DFT results

TiWZn6 (space group P4/mmm), +3% biaxial strain in the (001) plane, other dimensions held
functional: DFT (LDA)
electronic DOS in a window of about ±0.2 eV centered on the Fermi energy: 0.383 states/eV per atom
average in-plane stress (tensile positive): 8.859 GPa

orthorhombic GaB3N2Sb2 (space group Pmm2)
functional: DFT (LDA)
electronic DOS in a window of about ±0.2 eV centered on the Fermi energy: 0.105 states/eV per atom

tetragonal Fe2PtPd (space group I4/mmm)
functional: DFT (PBEsol)
electronic DOS in a window of about ±0.2 eV centered on the Fermi energy: 0.636 states/eV per atom
average Fermi velocity: 4.476 10⁵ m/s
spin polarization P close to the Fermi level: -44.93 %
highest spin moment of any atom: 2.872 Bohr magnetons
Drude plasma energy ħω_p averaged over directions: 6.157 eV
basal-plane Drude plasma energy ħω_p: 6.275 eV

tetragonal RhCuAl2 (space group P4mm), +2% biaxial strain in (001), no Poisson relaxation
functional: DFT (PBE)
electronic DOS in a window of about ±0.2 eV centered on the Fermi energy: 0.463 states/eV per atom
average Fermi velocity: 4.790 10⁵ m/s
strain energy per atom: 8.543 meV/atom

Mo2Ni (space group Fm-3m)
functional: MS2
electronic DOS in a window of about ±0.2 eV centered on the Fermi energy: 1.169 states/eV per atom

hexagonal LiAgSn (space group P63/mmc)
functional: DFT (r2SCAN)
electronic DOS in a window of about ±0.2 eV centered on the Fermi energy: 0.289 states/eV per atom

Cr3C2N (space group P-62m), -1.6% biaxial strain in the (0001) plane
functional: DFT (PBE)
remark: doubtful
electronic DOS in a window of about ±0.2 eV centered on the Fermi energy: 0.407 states/eV per atom
strain energy per atom: 10.69 meV/atom
average in-plane stress (tensile positive): -12.65 GPa

Mo2GeO2, two-dimensional crystal
functional: DFT (PBEsol)
electronic DOS in a window of about ±0.2 eV centered on the Fermi energy: 0.952 states/eV per atom

orthorhombic ordered Hf0.75Zr0.25 (space group Pmm2), -2.4% biaxial strain parallel to (010)
functional: WC
electronic DOS in a window of about ±0.2 eV centered on the Fermi energy: 0.870 states/eV per atom
average Fermi velocity: 3.007 10⁵ m/s

tetragonal ordered HfVGe0.5Si0.5 (space group P4mm)
functional: DFT (r2SCAN)
electronic DOS in a window of about ±0.2 eV centered on the Fermi energy: 0.391 states/eV per atom

tetragonal CdCoO2 (space group P4/mmm)
functional: revTPSS
remark: not the ground state
electronic DOS in a window of about ±0.2 eV centered on the Fermi energy: 0.557 states/eV per atom
average Fermi velocity: 1.495 10⁵ m/s
spin polarization P close to the Fermi level: -95.21 %
highest spin moment of any atom: 2.618 Bohr magnetons

trigonal Ta2CrV2N5 (space group P3m1)
functional: revPBE
electronic DOS in a window of about ±0.2 eV centered on the Fermi energy: 0.242 states/eV per atom

rhombohedral Mn2CoCuSb2 (space group R3m)
functional: SCAN
electronic DOS in a window of about ±0.2 eV centered on the Fermi energy: 0.325 states/eV per atom
spin polarization P close to the Fermi level: 69.32 %
highest spin moment of any atom: 4.032 Bohr magnetons

tetragonal AgCuIn (space group I4mm)
functional: SCAN
electronic DOS in a window of about ±0.2 eV centered on the Fermi energy: 0.235 states/eV per atom
average Fermi velocity: 12.59 10⁵ m/s

hexagonal LiRh (space group P-6m2), -1% biaxial strain parallel to (0001)
functional: DFT (r2SCAN)
electronic DOS in a window of about ±0.2 eV centered on the Fermi energy: 0.701 states/eV per atom
average Fermi velocity: 4.754 10⁵ m/s
strain energy per atom: 4.078 meV/atom
average in-plane stress (tensile positive): -4.580 GPa

orthorhombic ZrNiGeSi (space group Pmn21)
functional: DFT (PBE)
electronic DOS in a window of about ±0.2 eV centered on the Fermi energy: 0.292 states/eV per atom

CuZr (space group Pm-3m), +1% uniaxial strain along [110]
functional: DFT (LDA)
electronic DOS in a window of about ±0.2 eV centered on the Fermi energy: 1.277 states/eV per atom
average Fermi velocity: 3.233 10⁵ m/s
strain energy per atom: 0.319 meV/atom
uniaxial stress (+ tensile, − compressive): 0.761 GPa

tetragonal Ba2AsVO6 (space group P4/mmm)
functional: DFT (PBE)
remark: doubtful
electronic DOS in a window of about ±0.2 eV centered on the Fermi energy: 0.185 states/eV per atom
spin polarization P close to the Fermi level: 17.69 %

NbRu (space group P4/mmm)
functional: PBE+SOC
electronic DOS in a window of about ±0.2 eV centered on the Fermi energy: 1.238 states/eV per atom
average Fermi velocity: 4.391 10⁵ m/s
energy relative to the CsCl-type phase: -26.16 meV/atom

MgPbPAs (space group R3m), on the lattice of MgGePAs
functional: PBE+SOC
electronic DOS in a window of about ±0.2 eV centered on the Fermi energy: 0.148 states/eV per atom

monoclinic Ti2NbVN4 (space group C2/m), -0.8% biaxial strain parallel to (100)
functional: DFT (r2SCAN)
electronic DOS in a window of about ±0.2 eV centered on the Fermi energy: 0.449 states/eV per atom
strain energy per atom: 2.097 meV/atom
average in-plane stress (tensile positive): -4.253 GPa

cubic PtInAl (space group F-43m), +2.4% biaxial strain parallel to (001)
functional: DFT (LDA)
electronic DOS in a window of about ±0.2 eV centered on the Fermi energy: 0.382 states/eV per atom
average Fermi velocity: 10.76 10⁵ m/s
strain energy per atom: 10.03 meV/atom
average in-plane stress (tensile positive): 3.480 GPa

PtNi3GeSi3 (space group Pm), at 9 GPa
functional: DFT (PBEsol)
electronic DOS in a window of about ±0.2 eV centered on the Fermi energy: 0.282 states/eV per atom

cubic Mn3NiN (space group Pm-3m), +1.5% uniaxial deformation along [001]
functional: DFT (PBEsol)
remark: doubtful
electronic DOS in a window of about ±0.2 eV centered on the Fermi energy: 0.995 states/eV per atom